1. NbRuCoAl in Pmmm, #47: BEEF-vdW net spin moment 0.23 μB/atom
2. Nb₅Mo in P4/mmm, #123, shear strain of +5.4% between the [001] and [110] directions: r2SCAN mean distance to the closest neighbouring atom 2.739 angstrom, minimum first-shell distance around Mo 2.725 angstrom, longest Mo–neighbour distance in the first coordination sphere 2.862 angstrom
3. Al₂SiO in I4̄2d, #122: TPSS electronic density of states near the Fermi level (within about 0.2 eV) 0.067 states/eV per atom
4. K2I3BrF2 in I4mm: PBEsol direction-averaged hole mass m_h (harmonic mean) 1.020 m_0, c11 15.95 GPa, c12 15.83 GPa, c13 5.64 GPa, c33 75.81 GPa